DFT (PBEsol) run on LiSi2Sb3 [Imm2] finished: V/N = 27.4 Å3/atom
r²SCAN+D3(BJ)-ATM run on Cs2LiTlCl6 [Fm-3m], ε_biax = +1.5% in the (001) plane finished: static dielectric constant κ = 18.5
HSE06 hybrid DFT run on cubic perovskite BaNbO3 [Pm-3m] finished: near-Fermi-level density of states (DOS, window half-width ≈ 0.4 eV) = 0.217 states/eV per atom
PET-MAD-S 1.6 (machine-learned potential) run on Ga3BNAs3 [Amm2] (remark: without LO-TO splitting) finished: ω_max(Γ) = 656 1/cm
DFT (PBEsol) run on CaTlInBr4 [Cm] finished: V/N = 33.3 Å3/atom
HSE06 hybrid DFT run on L12 NbRu3, ε_biax = -1.6% in the (111) plane (remark: without LO-TO splitting) finished: ω_max(Γ) = 226 1/cm
DFT (PBEsol) run on V8Cr3W [C2/m] finished: volumetric mass density = 8.151 g/cm³, mean NN distance = 2.492 Å, unit-cell parameter a = 8.467 Å, unit-cell parameter b = 5.861 Å, unit-cell parameter c = 6.486 Å, conventional unit cell angle β = 108.9 °
DFT-LDA run on ZrIrCuZn [I-4m2] finished: near-Fermi-level density of states (DOS, window half-width ≈ 0.2 eV) = 0.487 states/eV per atom, average Fermi velocity = 3.257 10⁵ m/s